DFT (PBE) predicts that YIn2Al2N5 (#8) has a unit-cell parameter a of 11.40 Å, a lattice constant b of 3.398 Å, a cell length c of 8.419 Å, a ρ of 5.242 g/cm³, a mean nearest-neighbour (NN) spacing of 1.998 Å and an interaxial angle β in the conventional cell of 120.8 deg. PBE+U predicts that LaGdCr2O6 (#123) has a unit-cell parameter a of 3.892 Å and a cell length c of 7.780 Å.